Computed values

Task: estimate the HSE06 result for a Si dangling bond (backed by three N) near the interface of Si3N4 on the polar faces of GaN (5.1 Å into the amorphous Si3N4 from interface 2, the N face, (000-1), of GaN against Si3N4, total charge 0, reaction: Si-H + H′2 → Si-H′ + HH′) (remark: one path at one site in one model; not checked against measurements).
Answer: initial-state energy EIS referenced to the isolated neutral passivated dangling bond and H2(g) 0.51 eV and final-state energy EFS measured from the neutral passivated site and gas-phase H2 at infinite separation 0.51 eV